DFT results

compound & symmetry & functional & optical absorption per unit volume of a small spherical particle in water between 400 and 700 nm [μm²/μm³] & optical absorption per unit volume of a small spherical particle in water between 700 and 1350 nm [μm²/μm³] \\
\hline
Mg2Rh & Pnma & r2SCAN & 22 & 5.0 \\
Ag$_9$Mg$_2$Sr & R-3m & r2SCAN & 34 & 1.6 \\